According to HSE06-D3(BJ) on r²SCAN+rVV10 geometries, a 5-layer stack of WS2 in AbA BcB CaC AbA BaB stacking (sites lettered from the bottom, anions in capitals) (remark: not checked against measurements) has a change in electrostatic potential from the bottom vacuum to the top vacuum of -148.0 mV and a 2D sheet polarization normal to the plane (positive toward the top) of -1.310 pC/m.